First-principles data

the aqueous cleavage of the Y-O bond of Y(OH)F(H2O)-OY(OH)2(H2O) (a cluster model of Y2O3) by HF, 3 further explicit waters, etchant at 1 mol/L, a path on which the metal first binds the new group by ωB97M-V/SMD//B3LYP-D4 (remark: this method missed its lab check; the metal has fewer neighbors than in many solids, so may react far more easily than its film; the metal may hold too few waters; ωB97M-V's barriers on metals are below measured ones; forms with a further bridge, which can be much lower, were left out) => gas-phase electronic contribution to the activation free energy at 25 °C 79.3 kJ/mol, continuum solvation term of the activation Gibbs energy ΔG‡ at 25 °C -30.8 kJ/mol, ΔZPVE term in ΔG‡ (25 °C) -10.1 kJ/mol, thermal enthalpy component of the free energy barrier at 25 °C -0.2 kJ/mol, contribution of the entropy of activation to ΔG‡ at 25 °C (−TΔS‡) -1.5 kJ/mol
low-k OSG Si-O scission by HF with H3PO4 (aqueous, cluster model Si(CH3)2(OH)-OSiH3), 3 further explicit waters, etchant at 1 mol/L, its parts already together, associative path by ωB97M-V/SMD//B3LYP-D4 (remark: this method missed its lab check) => gas-phase electronic contribution to the activation free energy at 25 °C -34.0 kJ/mol, continuum solvation term of the activation Gibbs energy ΔG‡ at 25 °C 48.3 kJ/mol, ΔZPVE term in ΔG‡ (25 °C) 3.7 kJ/mol, thermal enthalpy component of the free energy barrier at 25 °C -1.8 kJ/mol, contribution of the entropy of activation to ΔG‡ at 25 °C (−TΔS‡) 58.0 kJ/mol
the aqueous cleavage of the Si-Si bond of SiH2F-SiH3 (a cluster model of silicon) by HF2⁻ with NH4⁺, 3 further explicit waters, etchant at 1 mol/L, its parts already together, associative path by ωB97M-V/SMD//B3LYP-D4 (remark: this method missed its lab check) => gas-phase electronic contribution to the activation free energy at 25 °C 83.3 kJ/mol, continuum solvation term of the activation Gibbs energy ΔG‡ at 25 °C -56.2 kJ/mol, ΔZPVE term in ΔG‡ (25 °C) 2.6 kJ/mol, thermal enthalpy component of the free energy barrier at 25 °C 2.2 kJ/mol, contribution of the entropy of activation to ΔG‡ at 25 °C (−TΔS‡) 40.8 kJ/mol
the aqueous cleavage of the Ge-H bond of GeH(SiH3)2-H (a cluster model of SiGe) by water (helped by NH3), 3 further explicit waters, etchant at 1 mol/L, direct path with no adduct by ωB97M-V/SMD//B3LYP-D4 (remark: this method missed its lab check; ωB97M-V's barriers for Ge and SiGe are far above those from measured etch rates) => gas-phase electronic contribution to the activation free energy at 25 °C 99.2 kJ/mol, continuum solvation term of the activation Gibbs energy ΔG‡ at 25 °C 5.6 kJ/mol, ΔZPVE term in ΔG‡ (25 °C) -8.2 kJ/mol, thermal enthalpy component of the free energy barrier at 25 °C 1.6 kJ/mol, contribution of the entropy of activation to ΔG‡ at 25 °C (−TΔS‡) 48.3 kJ/mol
Si–N bond cleavage in water of the SiRN model cluster Si(SiH3)3–NHSiH3 by HF2⁻, 3 further explicit waters, etchant at 1 mol/L, associative path by ωB97M-V/SMD//B3LYP-D4 (remark: this method missed its lab check; ωB97M-V's Si-N barriers are far below those from measured etch rates) => gas-phase electronic contribution to the activation free energy at 25 °C -46.8 kJ/mol, continuum solvation term of the activation Gibbs energy ΔG‡ at 25 °C 33.6 kJ/mol, ΔZPVE term in ΔG‡ (25 °C) 4.7 kJ/mol, thermal enthalpy component of the free energy barrier at 25 °C 1.2 kJ/mol, contribution of the entropy of activation to ΔG‡ at 25 °C (−TΔS‡) 51.9 kJ/mol
aqueous oxidation of the Si-Si bond of Si(OSiH3)(SiH3)(OH)-SiH3 (a cluster model of silicon with oxygen) by peracetic acid, 3 further explicit waters, etchant at 1 mol/L, multistep oxidation by ωB97M-V/SMD//B3LYP-D4 (remark: this method missed its lab check) => gas-phase electronic contribution to the activation free energy at 25 °C 18.3 kJ/mol, continuum solvation term of the activation Gibbs energy ΔG‡ at 25 °C -4.9 kJ/mol, ΔZPVE term in ΔG‡ (25 °C) 6.3 kJ/mol, thermal enthalpy component of the free energy barrier at 25 °C -3.2 kJ/mol, contribution of the entropy of activation to ΔG‡ at 25 °C (−TΔS‡) 63.3 kJ/mol
HF2⁻-induced splitting of TaO(OH)2-OTaO(OH)2 (Ta2O5 model cluster) at its Ta–O bond under aqueous conditions, no further explicit waters, etchant at 1 mol/L, a path on which the metal first binds the new group by ωB97M-V/SMD//B3LYP-D4 (remark: this method missed its lab check; rough, as its top isn't a saddle; the metal has fewer neighbors than in many solids, so may react far more easily than its film; the metal may hold too few waters; with so few waters the barrier may be far off; ωB97M-V's barriers on metals are below measured ones; forms with a further bridge, which can be much lower, were left out) => gas-phase electronic contribution to the activation free energy at 25 °C 39.5 kJ/mol, continuum solvation term of the activation Gibbs energy ΔG‡ at 25 °C 19.1 kJ/mol, ΔZPVE term in ΔG‡ (25 °C) -5.8 kJ/mol, thermal enthalpy component of the free energy barrier at 25 °C -1.1 kJ/mol, contribution of the entropy of activation to ΔG‡ at 25 °C (−TΔS‡) 0.1 kJ/mol
Mo–O bond cleavage in MoO2(OH)-OMoO2OH (MoO3 cluster model) by HO2⁻ in aqueous solution with the anion's O–O bond left intact, 3 further explicit waters, etchant at 1 mol/L, a path on which the metal first binds the new group by ωB97M-V/SMD//B3LYP-D4 (remark: this method missed its lab check; the metal has fewer neighbors than in many solids, so may react far more easily than its film; the metal may hold too few waters; ωB97M-V's barriers on metals are below measured ones; forms with a further bridge, which can be much lower, were left out) => gas-phase electronic contribution to the activation free energy at 25 °C 70.9 kJ/mol, continuum solvation term of the activation Gibbs energy ΔG‡ at 25 °C -20.8 kJ/mol, ΔZPVE term in ΔG‡ (25 °C) -0.7 kJ/mol, contribution of the entropy of activation to ΔG‡ at 25 °C (−TΔS‡) 1.3 kJ/mol
OH⁻/N(CH3)4⁺-driven aqueous cleavage of the Si-O bond in the SiO_xN_y model cluster Si(NH2)3-OSiH3, 3 further explicit waters, etchant at 1 mol/L, its parts already together, associative path by ωB97M-V/SMD//B3LYP-D4 (remark: this method missed its lab check) => gas-phase electronic contribution to the activation free energy at 25 °C -30.9 kJ/mol, continuum solvation term of the activation Gibbs energy ΔG‡ at 25 °C 15.2 kJ/mol, ΔZPVE term in ΔG‡ (25 °C) 13.1 kJ/mol, thermal enthalpy component of the free energy barrier at 25 °C -4.0 kJ/mol, contribution of the entropy of activation to ΔG‡ at 25 °C (−TΔS‡) 63.4 kJ/mol
HF/HCl etching of the Si–O bond of Si(OH)2–O in the cyclic cluster Si(OH)2O(SiH2O)2 modelling strained SiO2, in aqueous solution, 3 further explicit waters, etchant at 1 mol/L, its parts already together, associative path by ωB97M-V/SMD//B3LYP-D4 (remark: this method missed its lab check) => gas-phase electronic contribution to the activation free energy at 25 °C -29.2 kJ/mol, continuum solvation term of the activation Gibbs energy ΔG‡ at 25 °C 27.7 kJ/mol, ΔZPVE term in ΔG‡ (25 °C) 7.0 kJ/mol, thermal enthalpy component of the free energy barrier at 25 °C 1.0 kJ/mol, contribution of the entropy of activation to ΔG‡ at 25 °C (−TΔS‡) 52.4 kJ/mol
oxidative attack of H2SO5 on the Si–Si bond of SiH(OH)2–SiH3 (a cluster representing silicon) in water, 3 further explicit waters, etchant at 1 mol/L, its parts already together, one-step oxidation by ωB97M-V/SMD//B3LYP-D4 (remark: this method missed its lab check) => gas-phase electronic contribution to the activation free energy at 25 °C -23.3 kJ/mol, continuum solvation term of the activation Gibbs energy ΔG‡ at 25 °C 53.0 kJ/mol, ΔZPVE term in ΔG‡ (25 °C) -2.6 kJ/mol, thermal enthalpy component of the free energy barrier at 25 °C -1.8 kJ/mol, contribution of the entropy of activation to ΔG‡ at 25 °C (−TΔS‡) 55.5 kJ/mol
OH⁻-mediated Si–N bond breaking in the Si(NH2)3-NH2 cluster model of silicon nitride in water, 1 further explicit water, etchant at 1 mol/L, associative path by ωB97M-V/SMD//B3LYP-D4 (remark: this method missed its lab check; with so few waters the barrier may be far off; ωB97M-V's Si-N barriers are far below those from measured etch rates) => gas-phase electronic contribution to the activation free energy at 25 °C -75.6 kJ/mol, continuum solvation term of the activation Gibbs energy ΔG‡ at 25 °C 88.7 kJ/mol, ΔZPVE term in ΔG‡ (25 °C) 7.7 kJ/mol, thermal enthalpy component of the free energy barrier at 25 °C -0.2 kJ/mol, contribution of the entropy of activation to ΔG‡ at 25 °C (−TΔS‡) 41.2 kJ/mol
aqueous oxidation of the Si-C bond in SiF3-CH2SiH3, a cluster model of SiC or SiCO, by the HO2⁻ anion, 3 further explicit waters, etchant at 1 mol/L, multistep oxidation by ωB97M-V/SMD//B3LYP-D4 (remark: this method missed its lab check; probably too high, as this functional overestimates saddles with a long O-O bond) => gas-phase electronic contribution to the activation free energy at 25 °C 171.8 kJ/mol, continuum solvation term of the activation Gibbs energy ΔG‡ at 25 °C -38.2 kJ/mol, ΔZPVE term in ΔG‡ (25 °C) -7.9 kJ/mol, thermal enthalpy component of the free energy barrier at 25 °C -3.5 kJ/mol, contribution of the entropy of activation to ΔG‡ at 25 °C (−TΔS‡) 9.2 kJ/mol
the aqueous cleavage of the Si-N bond of Si(OH)3-NH2 (a cluster model of silicon nitride) by HF2⁻, 6 further explicit waters, etchant at 1 mol/L, associative path by ωB97M-V/SMD//B3LYP-D4 (remark: this method missed its lab check; ωB97M-V's Si-N barriers are far below those from measured etch rates) => gas-phase electronic contribution to the activation free energy at 25 °C 14.0 kJ/mol, continuum solvation term of the activation Gibbs energy ΔG‡ at 25 °C -59.7 kJ/mol, ΔZPVE term in ΔG‡ (25 °C) 17.1 kJ/mol, thermal enthalpy component of the free energy barrier at 25 °C -1.0 kJ/mol, contribution of the entropy of activation to ΔG‡ at 25 °C (−TΔS‡) 53.5 kJ/mol
NH2O⁻-induced rupture of the Si–H bond of SiH3-H in aqueous media, 3 further explicit waters, etchant at 1 mol/L, associative path by ωB97M-V/SMD//B3LYP-D4 (remark: this method missed its lab check) => gas-phase electronic contribution to the activation free energy at 25 °C 10.4 kJ/mol, continuum solvation term of the activation Gibbs energy ΔG‡ at 25 °C 16.3 kJ/mol, ΔZPVE term in ΔG‡ (25 °C) 0.6 kJ/mol, thermal enthalpy component of the free energy barrier at 25 °C -1.3 kJ/mol, contribution of the entropy of activation to ΔG‡ at 25 °C (−TΔS‡) 42.1 kJ/mol
HF attack on an AlCl2(H2O)-SbH2 cluster representing AlSb with Al–Sb bond rupture in aqueous medium, 3 further explicit waters, etchant at 1 mol/L, a path on which the metal first binds the new group by ωB97M-V/SMD//B3LYP-D4 (remark: this method missed its lab check; the metal has fewer neighbors than in many solids, so may react far more easily than its film; the metal may hold too few waters; ωB97M-V's barriers on metals are below measured ones) => gas-phase electronic contribution to the activation free energy at 25 °C 61.6 kJ/mol, continuum solvation term of the activation Gibbs energy ΔG‡ at 25 °C -18.7 kJ/mol, ΔZPVE term in ΔG‡ (25 °C) -9.4 kJ/mol, thermal enthalpy component of the free energy barrier at 25 °C -2.7 kJ/mol, contribution of the entropy of activation to ΔG‡ at 25 °C (−TΔS‡) 8.7 kJ/mol
aqueous Ge-O scission with the HF/H3O⁺ pair as the etchant (Ge(OGeH3)(OH)2-OGeH3 cluster for GeO2), 3 further explicit waters, etchant at 1 mol/L, its parts already together, associative path by ωB97M-V/SMD//B3LYP-D4 (remark: this method missed its lab check) => gas-phase electronic contribution to the activation free energy at 25 °C -147.2 kJ/mol, continuum solvation term of the activation Gibbs energy ΔG‡ at 25 °C 106.7 kJ/mol, ΔZPVE term in ΔG‡ (25 °C) 9.5 kJ/mol, thermal enthalpy component of the free energy barrier at 25 °C -1.3 kJ/mol, contribution of the entropy of activation to ΔG‡ at 25 °C (−TΔS‡) 59.3 kJ/mol
the aqueous cleavage of the Si-N bond of SiF3-NHSi(NH2)3 (a cluster model of silicon nitride) by water, 3 further explicit waters, in pure water, associative path by ωB97M-V/SMD//B3LYP-D4 (remark: this method missed its lab check; ωB97M-V's Si-N barriers are far below those from measured etch rates) => gas-phase electronic contribution to the activation free energy at 25 °C 22.4 kJ/mol, continuum solvation term of the activation Gibbs energy ΔG‡ at 25 °C 37.2 kJ/mol, ΔZPVE term in ΔG‡ (25 °C) -8.6 kJ/mol, thermal enthalpy component of the free energy barrier at 25 °C -5.4 kJ/mol, contribution of the entropy of activation to ΔG‡ at 25 °C (−TΔS‡) 10.7 kJ/mol
the aqueous oxidation of the Si-H bond of SiH2(SiH3)-H (a cluster model of silicon) by H2O2 with NH3, 3 further explicit waters, etchant at 1 mol/L, its parts already together, multistep oxidation by ωB97M-V/SMD//B3LYP-D4 (remark: this method missed its lab check) => gas-phase electronic contribution to the activation free energy at 25 °C 67.9 kJ/mol, continuum solvation term of the activation Gibbs energy ΔG‡ at 25 °C -10.2 kJ/mol, ΔZPVE term in ΔG‡ (25 °C) 4.7 kJ/mol, thermal enthalpy component of the free energy barrier at 25 °C -0.5 kJ/mol, contribution of the entropy of activation to ΔG‡ at 25 °C (−TΔS‡) 50.8 kJ/mol
H3PO4 attack on a TaO(OH)2-OTaO(OH)2 cluster representing Ta2O5 with Ta–O bond rupture in aqueous medium, 4 further explicit waters, etchant at 1 mol/L, a path on which the metal first binds the new group by ωB97M-V/SMD//B3LYP-D4 (remark: this method missed its lab check; the metal has fewer neighbors than in many solids, so may react far more easily than its film; the metal may hold too few waters; ωB97M-V's barriers on metals are below measured ones; forms with a further bridge, which can be much lower, were left out) => gas-phase electronic contribution to the activation free energy at 25 °C 68.3 kJ/mol, continuum solvation term of the activation Gibbs energy ΔG‡ at 25 °C -8.6 kJ/mol, ΔZPVE term in ΔG‡ (25 °C) 0.9 kJ/mol, thermal enthalpy component of the free energy barrier at 25 °C -3.0 kJ/mol, contribution of the entropy of activation to ΔG‡ at 25 °C (−TΔS‡) 5.5 kJ/mol
the aqueous cleavage of the B-N bond of B(NH2)(OH)-NHB(NH2)2 (a cluster model of boron nitride) by water (helped by H3PO4), 3 further explicit waters, etchant at 1 mol/L, associative path by ωB97M-V/SMD//B3LYP-D4 (remark: this method missed its lab check; probably overstates the barrier, as another protonated group would leave first) => gas-phase electronic contribution to the activation free energy at 25 °C 133.1 kJ/mol, continuum solvation term of the activation Gibbs energy ΔG‡ at 25 °C -94.0 kJ/mol, ΔZPVE term in ΔG‡ (25 °C) -3.9 kJ/mol, thermal enthalpy component of the free energy barrier at 25 °C -2.1 kJ/mol, contribution of the entropy of activation to ΔG‡ at 25 °C (−TΔS‡) 2.4 kJ/mol
H3O⁺-assisted hydrolysis of Si(OH)3–OSi(OH)2F (a cluster mimicking SiO2) at the Si–O bond in water, 3 further explicit waters, etchant at 1 mol/L, associative path by ωB97M-V/SMD//B3LYP-D4 (remark: this method missed its lab check; a structure keeps a stray imaginary mode; probably too high, as the hydronium must stay beside the bond) => gas-phase electronic contribution to the activation free energy at 25 °C 28.0 kJ/mol, continuum solvation term of the activation Gibbs energy ΔG‡ at 25 °C -9.1 kJ/mol, ΔZPVE term in ΔG‡ (25 °C) 7.5 kJ/mol, thermal enthalpy component of the free energy barrier at 25 °C -6.6 kJ/mol, contribution of the entropy of activation to ΔG‡ at 25 °C (−TΔS‡) 69.0 kJ/mol
Sn-O scission by HF(aq) in Sn(OH)3-OSn(OH)2CH3 (Sn-oxo resist cluster model), 3 further explicit waters, etchant at 1 mol/L, a path on which the metal first binds the new group by ωB97M-V/SMD//B3LYP-D4 (remark: this method missed its lab check; the metal has fewer neighbors than in many solids, so may react far more easily than its film; the metal may hold too few waters; ωB97M-V's barriers on metals are below measured ones; forms with a further bridge, which can be much lower, were left out) => gas-phase electronic contribution to the activation free energy at 25 °C 4.5 kJ/mol, continuum solvation term of the activation Gibbs energy ΔG‡ at 25 °C 38.4 kJ/mol, ΔZPVE term in ΔG‡ (25 °C) -3.8 kJ/mol, thermal enthalpy component of the free energy barrier at 25 °C -0.7 kJ/mol, contribution of the entropy of activation to ΔG‡ at 25 °C (−TΔS‡) -0.4 kJ/mol
HF attack on a SiF3-OSi(OH)3 cluster representing SiO2 with Si–O bond rupture in aqueous medium, 1 further explicit water, etchant at 1 mol/L, associative path by ωB97M-V/SMD//B3LYP-D4 (remark: this method missed its lab check; rough, as its top isn't a saddle) => gas-phase electronic contribution to the activation free energy at 25 °C -24.6 kJ/mol, continuum solvation term of the activation Gibbs energy ΔG‡ at 25 °C 19.7 kJ/mol, ΔZPVE term in ΔG‡ (25 °C) 3.5 kJ/mol, thermal enthalpy component of the free energy barrier at 25 °C 3.2 kJ/mol, contribution of the entropy of activation to ΔG‡ at 25 °C (−TΔS‡) 35.1 kJ/mol
aqueous reaction of water with the SiO2 model cluster SiF3-OSi(OH)3 that breaks the Si–O bond, 6 further explicit waters, in pure water, associative path by ωB97M-V/SMD//B3LYP-D4 (remark: this method missed its lab check) => gas-phase electronic contribution to the activation free energy at 25 °C 73.1 kJ/mol, continuum solvation term of the activation Gibbs energy ΔG‡ at 25 °C -34.0 kJ/mol, ΔZPVE term in ΔG‡ (25 °C) -9.4 kJ/mol, thermal enthalpy component of the free energy barrier at 25 °C 0.9 kJ/mol, contribution of the entropy of activation to ΔG‡ at 25 °C (−TΔS‡) -2.3 kJ/mol
aqueous cleavage of the Sn-O bond of Sn(OH)3-OZn(OH)(H2O)2 (a cluster model of an oxide of In, Ga, Zn or Sn, such as IGZO or ITO) by HF with H3O⁺, 3 further explicit waters, etchant at 1 mol/L, its parts already together, a path on which the metal first binds the new group by ωB97M-V/SMD//B3LYP-D4 (remark: this method missed its lab check; the metal has fewer neighbors than in many solids, so may react far more easily than its film; the metal may hold too few waters; ωB97M-V's barriers on metals are below measured ones; forms with a further bridge, which can be much lower, were left out) => gas-phase electronic contribution to the activation free energy at 25 °C 159.1 kJ/mol, continuum solvation term of the activation Gibbs energy ΔG‡ at 25 °C -105.3 kJ/mol, ΔZPVE term in ΔG‡ (25 °C) -14.5 kJ/mol, thermal enthalpy component of the free energy barrier at 25 °C -1.9 kJ/mol, contribution of the entropy of activation to ΔG‡ at 25 °C (−TΔS‡) 2.3 kJ/mol
the aqueous cleavage of the Si-N bond of SiH(OH)2-NHSiH3 (a cluster model of silicon nitride) by OH⁻ with N(CH3)4⁺, 3 further explicit waters, etchant at 1 mol/L, its parts already together, associative path by ωB97M-V/SMD//B3LYP-D4 (remark: this method missed its lab check; ωB97M-V's Si-N barriers are far below those from measured etch rates) => gas-phase electronic contribution to the activation free energy at 25 °C 53.9 kJ/mol, continuum solvation term of the activation Gibbs energy ΔG‡ at 25 °C -5.0 kJ/mol, ΔZPVE term in ΔG‡ (25 °C) 0.5 kJ/mol, thermal enthalpy component of the free energy barrier at 25 °C -8.5 kJ/mol, contribution of the entropy of activation to ΔG‡ at 25 °C (−TΔS‡) 20.4 kJ/mol
Si-C bond scission of Si(OH)3-C6H5 by water in aqueous solution (cluster model of an as-made or plasma-exposed low-k film), 3 further explicit waters, in pure water, direct path with no adduct by ωB97M-V/SMD//B3LYP-D4 (remark: this method missed its lab check) => gas-phase electronic contribution to the activation free energy at 25 °C 114.9 kJ/mol, continuum solvation term of the activation Gibbs energy ΔG‡ at 25 °C 0.9 kJ/mol, ΔZPVE term in ΔG‡ (25 °C) -0.9 kJ/mol, thermal enthalpy component of the free energy barrier at 25 °C -3.9 kJ/mol, contribution of the entropy of activation to ΔG‡ at 25 °C (−TΔS‡) 54.6 kJ/mol
aqueous-phase reaction of OH⁻ with Si(SiH3)(OH)2-SiH3 (Si cluster model) that breaks the Si-Si bond, no further explicit waters, etchant at 1 mol/L, associative path by ωB97M-V/SMD//B3LYP-D4 (remark: this method missed its lab check; with so few waters the barrier may be far off) => gas-phase electronic contribution to the activation free energy at 25 °C 15.2 kJ/mol, continuum solvation term of the activation Gibbs energy ΔG‡ at 25 °C 30.2 kJ/mol, ΔZPVE term in ΔG‡ (25 °C) 0.7 kJ/mol, thermal enthalpy component of the free energy barrier at 25 °C -4.1 kJ/mol, contribution of the entropy of activation to ΔG‡ at 25 °C (−TΔS‡) 10.3 kJ/mol
the aqueous cleavage of the Ge-Ge bond of Ge(GeH3)(OH)2-GeH3 (a cluster model of germanium) by OH⁻, no further explicit waters, etchant at 1 mol/L, associative path by ωB97M-V/SMD//B3LYP-D4 (remark: this method missed its lab check; with so few waters the barrier may be far off; ωB97M-V's barriers for Ge and SiGe are far above those from measured etch rates) => gas-phase electronic contribution to the activation free energy at 25 °C 34.1 kJ/mol, continuum solvation term of the activation Gibbs energy ΔG‡ at 25 °C 28.4 kJ/mol, ΔZPVE term in ΔG‡ (25 °C) -14.9 kJ/mol, thermal enthalpy component of the free energy barrier at 25 °C -2.0 kJ/mol, contribution of the entropy of activation to ΔG‡ at 25 °C (−TΔS‡) 4.0 kJ/mol
OH⁻-induced splitting of SiH2(GeH3)-GeH3 (SiGe model cluster) at its Si–Ge bond under aqueous conditions, 6 further explicit waters, etchant at 1 mol/L, associative path by ωB97M-V/SMD//B3LYP-D4 (remark: this method missed its lab check; ωB97M-V's barriers for Ge and SiGe are far above those from measured etch rates) => gas-phase electronic contribution to the activation free energy at 25 °C -56.3 kJ/mol, continuum solvation term of the activation Gibbs energy ΔG‡ at 25 °C 51.3 kJ/mol, ΔZPVE term in ΔG‡ (25 °C) 8.9 kJ/mol, thermal enthalpy component of the free energy barrier at 25 °C 2.3 kJ/mol, contribution of the entropy of activation to ΔG‡ at 25 °C (−TΔS‡) 48.4 kJ/mol
HF2⁻-induced splitting of WO2(OH)-OWO2OH (WO3 model cluster) at its W–O bond under aqueous conditions, 2 further explicit waters, etchant at 1 mol/L, a path on which the metal first binds the new group by ωB97M-V/SMD//B3LYP-D4 (remark: this method missed its lab check; rough, as its top isn't a saddle; the metal has fewer neighbors than in many solids, so may react far more easily than its film; the metal may hold too few waters; ωB97M-V's barriers on metals are below measured ones; forms with a further bridge, which can be much lower, were left out) => gas-phase electronic contribution to the activation free energy at 25 °C -0.1 kJ/mol, continuum solvation term of the activation Gibbs energy ΔG‡ at 25 °C 49.0 kJ/mol, ΔZPVE term in ΔG‡ (25 °C) -7.5 kJ/mol, thermal enthalpy component of the free energy barrier at 25 °C 0.0 kJ/mol, contribution of the entropy of activation to ΔG‡ at 25 °C (−TΔS‡) -3.1 kJ/mol